Computed values

When the initial uptake of Hf(NO3)4 with no inhibitor on OH-terminated amorphous WO3 (4.1 groups/nm², a model for natively oxidized W) compared to OH-terminated amorphous SiO2 (4.1 groups/nm²) (10 Pa precursor partial pressure) is calculated with transition-state theory on ωB97M-V//r2SCAN+rVV10 (no better than guessing on published processes) (remark: r2SCAN+rVV10 missed its lab check on sticking probabilities; first steps on ideal surfaces, not a film's selectivity; one patch of a glass that a learned potential made; the limits are for a further step that takes 1 s or no time; the slab has a lower form; this approach missed its lab check on selectivity; uptake on oxidised W may be too high), the lower bound on log10 of the oxidized W:SiO2 uptake-rate ratio at 150 °C is 0.0 and the upper limit of the common logarithm of the ratio of the uptake rate on oxidized tungsten to that on SiO2 at 150 °C is 1.1.